Simulation summary

When ordered BeGeAs1.5P0.5 (C2, No. 5) is calculated with r2SCAN, the formation energy is -0.27 eV per atom.